Simulation summary

BaSrPd₂ (space group No. 38) by r2SCAN => quadrupole coupling size (Sr) 23.9 MHz, highest NQR line (Sr) 3.97 MHz